Computed values

HfTiV2O8 in Pm; r²SCAN (remark: doubtful: it includes the strain energy of another functional's geometry); enthalpy of mixing ΔH<sub>mix</sub> from the Pmc21 end members TiVO<sub>4</sub> and HfVO<sub>4</sub> -0.864 meV atom⁻¹